Calculated properties

Compound & Space group & Case & Functional & Remark & Result \\
\hline
cubic NiAl & #221 & V_Ni–F complex, F coordination: 2 Al, incl. E$_f$(V_Ni) vs. elemental Ni, F source: HF, H$_2$ released & r²SCAN & not checked against measurements & solution energy without ZPE correction 2.05 eV; zero-point-corrected energy of solution ΔE$_{sol}$ 1.98 eV \\
hexagonal Ti$_5$Si$_3$ & #193 & Sn at the Si position & PBEsol on r2SCAN geometries & not checked against measurements & E$_{sol}$(Sn), μ_Sn = E$_{bulk}$(Sn), μ_Si = E$_{bulk}$(Si) 1.52 eV \\
Na_i in amorphous CaMgSi$_2$O$_6$ & - & charge q = +1, E$_F$ − E$_{VBM}$ = E$_g$/2, mean of the per-cell minimum-energy sites & r²SCAN & not checked against measurements; a learned potential made the glass & solution energy with bulk sodium as the reference state -1.86 eV; solution energy with a gas-phase Na atom as reference -2.93 eV \\
amorphous SiBCN with 8% H (modelled as Si28B24N54C8H10) & - & one CO2 molecule, at one cell's lowest site, centred 2.78 Å from the nearest atom of the undisturbed glass, closest contact O to H 2.21 Å & rev-vdW-DF2 on r2SCAN+rVV10 geometries & not checked against measurements; the glass is a bond-switching model; for the intact gas, which may also react with the glass & binding energy of the dissolved species in the host (free gas as zero, negative if bound) -0.49 eV \\
single Zn impurity in hydrogenated a-SiC with 42% H & - & in the 0 charge state, mean over the most stable site of each cell & r2SCAN+rVV10 on r2SCAN geometries & not checked against measurements; the glass is a bond-switching model & solution energy with bulk zinc as the reference state 1.19 eV; solution energy with a gas-phase Zn atom as reference -0.50 eV \\
a-SiO$_2$ with OH:Si = 1:6 (Si$_{36}$O$_{75}$H$_6$ cell) & - & one NH3 molecule, lowest-energy site in one cell, centered 2.26 Å from the nearest atom of the pristine glass, shortest contact N–H 1.55 Å & r2SCAN+rVV10 & not checked against measurements; the glass is a bond-switching model & binding energy of the dissolved species in the host (free gas as zero, negative if bound) -0.92 eV; ZPE term in the dissolution energy 0.11 eV \\
cubic Ir & #225 & interstitial B atom, ground-state site, B–Ir coordination number 6, boron uptake from B$_2$H$_6$ with H$_2$ evolution & r2SCAN+rVV10 on rescaled r2SCAN geometries & the same calculation in r2SCAN missed its lab check on heats of solution & solution energy without ZPE correction 1.03 eV; solution energy with zero-point vibrational energy (ZPVE) evaluated at the r2SCAN level 0.72 eV \\
hexagonal Zr & #194 & interstitial H atom, preferred site, H chemical potential from H$_2$(g) & RPBE on rescaled r2SCAN geometries & - & solution energy without ZPE correction -0.33 eV; solution energy with zero-point vibrational energy (ZPVE) evaluated at the r2SCAN level -0.24 eV \\